Calculated properties

r²SCAN gives Ca3Sn2GeTe6 (P1) a formation energy referenced to the Pm phases of CaGeTe2 and CaSnTe2 of 0.571 meV per atom.